First-principles data

Crystal  Space group  Case  Method  Remark  Result
clean Ag(100) surface  -  recoil ejection of Ag from the surface, kick along the outward normal to the Ag atom, which has 8 Ag-Ag bonds to the surface and is outermost, 1.33 nm² cell at 0 K, one trajectory after a recoil of 3.781 eV  r²SCAN molecular dynamics  -  perpendicular kinetic energy E_⊥ of Ag at 204.38 fs 0.48 eV; perpendicular kinetic energy E_⊥ of Ag at 264.38 fs 0.33 eV
hydroxylated (0001) surface of α-Al2O3 with a bridging OH density of 15.3 nm⁻²  -  Cl atom (bonded to W; accepting 2 H bonds from O; one of 3 alike) of intact adsorbed WOCl4, coverage 0.73 per nm²  PBEsol ΔSCF on r²SCAN+rVV10 geometries  not checked against measurements; a bond of the surface opens; less sure, as electrons probably drifted into a level that the hole pulls down  Cl 2p3/2 core-electron binding energy shift (ΔCEBE) relative to Cl bound to W in an isolated WOCl4 molecule -2.62 eV
a-GaZnO (Ga:Zn = 5:1)  -  O atom (bonded to 3 Ga; 3.12 Å from the defect) at an O vacancy holding one H (charge +1; as H on metal; the missing O was bonded to 3 Ga; nearest metals Ga at 1.6 Å, Ga at 2.0 Å, Ga at 3.0 Å, Ga at 3.1 Å and Zn at 3.3 Å)  DFT (r2SCAN)  such values missed their lab check; a learned potential made the glass; includes a lasting rearrangement of the glass  ¹⁷O quadrupole coupling constant (C_Q) 6.17 MHz; EFG tensor asymmetry 0.33
short-circuited V(111)/HfO2(111)/V(111) capacitor with the film in the ferroelectric Pca2_1 phase  -  6 cation planes thick, bcc V strained to fit the film, abrupt single-domain model, polarization counted from cubic fluorite  LDA on r²SCAN+rVV10 geometries  not checked against measurements; an electrode reconstructed  electric field across the film thickness (negative when opposing the polarisation) 1.0 MV/cm
amorphous SiOCN with 11% H (modelled as Si40O40N18C10H14)  -  reaction Si-C + HCl → Si-Cl + H-C of one molecule with one Si-C bond, at one 2.03 Å bond picked for a low transition state, with the attacked Si bonded to 1 O, 1 N and 2 C, and the leaving C to 4 Si at angles of 99°, 115° and 116° to the bond  r²SCAN+rVV10  not checked against measurements; the glass is a bond-switching model  reactant complex energy with respect to the isolated molecule and the empty glass -0.56 eV
wurtzite AlN  P63mc  Ca on Al's site next to a vacancy of N, charge +1, spin 1/2, about Cs symmetry, nucleus: Al with 3 N at 1.82 to 1.84 Å, 3.75 Å from the atom with the most spin  DD-PBE0 on HSE06 geometries  the isotropic part lacks core polarization  isotropic hyperfine parameter a for ²⁷Al -7.15 MHz; ²⁷Al dipolar hyperfine coupling b (A_∥ = a_iso + 2b) 2.27 MHz
*O3 → *O2 + *O on CO*-precovered Ir(111), 7.8 CO* nm⁻²  -  1.03 nm² cell  harmonic transition-state theory on rev-vdW-DF2  this method missed its lab check on clean surfaces' barriers; the layer rearranges into a higher form than its reference, and a lower one may exist; no saddle, as the path falls straight to the products  log10 of the reverse reaction rate per site in s⁻¹ at unit coverages and 300 °C -4.4; log10(s_r) at 300 °C, with s_r the reactive sticking coefficient without blocking by the layer 0.0
an O vacancy with added 2 H near the interface of Al2O3 on Ga-terminated GaAs(001)  -  0.1 Å into the amorphous Al2O3 from interface 1, the upper cation-terminated (001) face of GaAs against Al2O3  hybrid DFT (HSE06)  one site in one model; includes a wider rearrangement of the stack; a lower structure may be missing; the passivant doesn't stay bonded at the defect; not checked against measurements  binding energy relative to 2 free H atoms (positive if bound), Fermi level at the VBM of GaAs 4.39 eV
GaN  -  arsenic interstitial, charge +3, no free-carrier scattering, 1e20 defects/cm³  r²SCAN + T-matrix and Boltzmann transport  this method missed its lab check on dopants that give free carriers; the defect's scattering is probably a little low  in-plane (⊥ c) lattice thermal conductivity at 300 K 70.6 W/mK; lattice thermal conductivity along the c axis at 300 K 60.4 W/mK
a shorted capacitor of wurtzite AlN (0001) between Pt(111) electrodes  -  8 cation planes thick, fcc Pt strained to fit the film, abrupt single-domain model, with 1/3 N removed and 1/3 O added for each outermost cation at its top interface, polarized away from the top interface  r²SCAN+rVV10  not checked against measurements; an electrode reconstructed; an electrode reconstructed in the reference capacitor; includes any change in the interface's reconstruction  uncorrected N-exchange energy of the interface with respect to the stoichiometric interface, N2 and O2 at 0 K -3.64 eV per N replaced
amorphous In-Ga-Zn oxide (In:Ga:Zn = 1:3:2)  -  Zn atom (with a share of the trapped electrons; neighbours O at 1.97, 1.98 and 2.19 Å; nearest metal In at 2.62 Å; 2.77 Å from the defect) at interstitial H (charge -1; as a hydroxyl; nearest metals Zn at 2.4 Å, Ga at 2.4 Å, In at 2.7 Å, Zn at 2.8 Å and Zn at 2.8 Å)  DFT (r2SCAN)  such values missed their lab check; a learned potential made the glass; metals trap two of the electrons, and in HSE06 such forms are almost never as stable as charge +1  ⁶⁷Zn NQCC (C_Q) 25.2 MHz; EFG tensor asymmetry 0.31
clean TiN(100)  -  C atom (in C4H12NSi; bonded to 2 H, N and C; one of 2 alike) of the adsorbed product of the step SiH2(NEt2)2 → SiH2(NEt2)* + NEt2*, coverage 0.86 per nm²  r²SCAN ΔSCF on r²SCAN+rVV10 geometries  not checked against measurements; the program warned about the relaxation's electronic state; the product may have lower forms  initial-state part of the C 1s shift (relative to C bonded to 2 H, N and C in gaseous SiH2(NEt2)2, after adding the adsorbate-free surface's work function) 0.40 eV
zinc-blende GaP  F-43m  S on P's site next to a vacancy of Ga, charge 0, spin 1, about C3v symmetry, nucleus: Ga with 4 P at 2.36 to 2.38 Å, 2.36 Å from the atom with the most spin, mean of 6 alike  DD-PBE0 on HSE06 geometries  rough, as it's sensitive to the k-mesh; the isotropic part lacks core polarization  ⁶⁹Ga isotropic hyperfine coupling -7.77 MHz; b(⁶⁹Ga) (axial hf term, A∥ = a + 2b) 3.13 MHz
adsorbate-free rutile-type SnO2(110)  -  ordered monolayer of the alcohol C18H38O (R-OH → RO* + H*, R = octadecyl, H* on a surface anion), 3.11 molecules per nm², 2 per cell  BEEF-vdW on rev-vdW-DF2 geometries  not checked against measurements; sensitive to the slab's thickness  monolayer formation energy per molecule from the uncoated substrate and the vapor (negative values favorable) -2.39 eV
reaction Hf(NH2)Cp2* → HfCp2* + NH2* on Hf/N-terminated HfN(100)  -  -  RPBE//rev-vdW-DF2  this method puts whole depositions too far uphill  reaction energy for separately adsorbed reactants and products 0.25 eV
bond scission of adsorbed HCOO that gives HCO* and O* on platinum (111)  -  -  harmonic transition-state theory on optB88-vdW//rev-vdW-DF2  the same calculation in rev-vdW-DF2 missed its lab check on barriers  log10(k_1/s⁻¹), forward step, T = 200 °C -3.7; log10(k_1/s⁻¹), forward step, T = 300 °C -0.9; log10(k_1/s⁻¹), forward step, T = 400 °C 1.2; log10 of the reverse reaction rate per site in s⁻¹ at unit coverages and 300 °C 4.3
amorphous 3:1:1 indium-gallium-zinc oxide  -  O atom (bonded to 4 In; 3.57 Å from the defect) at an O vacancy (charge 0; the missing O was bonded to 4 In; nearest metals In at 1.8 Å, In at 1.9 Å, In at 2.3 Å, In at 2.8 Å and Zn at 3.8 Å)  DFT (r2SCAN)  such values missed their lab check; a learned potential made the glass; the structure isn't a minimum in HSE06; includes a lasting rearrangement of the glass  ¹⁷O quadrupole coupling constant (C_Q) 2.15 MHz; EFG tensor asymmetry 0.40
gas-phase ligand-exchange reaction GaH2F + SiH4 → GaH3 + SiH3F  -  -  PW6B95-D3(BJ)//ωB97X-D3(BJ)  not checked against measurements  ΔH_rxn at 298 K -19.8 kJ mol⁻¹
TiSi  No. 62  one P atom captured by the Ti monovacancy  r²SCAN+rVV10 on rescaled r²SCAN geometries  not checked against measurements  log10 of the vacancy concentration per host atom required to trap 50% of the P at 100 °C -39.7; log10 of the vacancy concentration per host atom required to trap 50% of the P at 400 °C -22.2; log10 of the vacancy concentration per host atom required to trap 50% of the P at 800 °C -14.1
amorphous 5:1:3 indium-gallium-zinc oxide  -  O atom (bonded to 3 In; 3.23 Å from the defect) at an O vacancy with one H 2.4 Å away (charge -1; as H on metal; the missing O was bonded to 2 In, 1 Ga and 1 Zn; the metals nearest to the vacant site are In at 1.5 Å, In at 1.8 Å, Zn at 2.6 Å, Ga at 2.9 Å and Zn at 3.7 Å)  LAK on r²SCAN geometries  such values missed their lab check; a learned potential made the glass; it may ionize in a larger cell; metals trap two of the electrons, and in HSE06 such forms are almost never as stable as charge +1  ¹⁷O quadrupole coupling constant (C_Q) 4.55 MHz
gaseous Co(C2Me2)(CO)2(NO)⁻  -  doublet, anion of: (2-butyne)dicarbonyl(nitrosyl)cobalt  ωB97X-D3(BJ)  -  sum of the C and O Hirshfeld spin populations in each carbonyl ligand 0.06; Hirshfeld N_α − N_β on the nitrosyl ligand 1.66
near-interfacial V_O center in the SiO2 (amorphous)/β-Ga2O3(-201) stack  -  1.7 Å into the β-Ga2O3 from interface 1, at a site bonded to 3 Ga  hybrid DFT (HSE06)  one site in one model; a nearby site is lower; a lower state of another sort isn't counted; not converged with the cell's size; this method missed its lab check; includes rebonding  configuration-coordinate difference ΔQ between the +2 and 0 charge states 14.4 amu^½ Å
monoclinic HfO2  -  complex formed by an yttrium substitutional on hafnium and a fluorine substitutional on oxygen, charge -1, spin 1/2, on the O site with 3 Hf at a mean 2.08 Å, about C1 symmetry, nucleus: O with 4 Hf at 2.12 to 2.29 Å, 2.12 Å from the atom with the most spin  DD-PBE0 on HSE06 geometries  -  isotropic ¹⁷O hyperfine constant A_iso -4.22 MHz; anisotropic ¹⁷O hyperfine coupling constant b (A∥ = a + 2b) -7.14 MHz; e²qQ/h for ¹⁷O 0.37 MHz; net spin within the atom's Voronoi cell 0.090 electrons
the reaction SiClI2* → SiClI* + I* on Co/Si-terminated CoSi2(110)  -  -  r²SCAN+rVV10//rev-vdW-DF2  the same calculation in rev-vdW-DF2 missed its lab check; the saddle has no imaginary mode on a rigid slab  reaction barrier measured from the adsorbed reactant 0.02 eV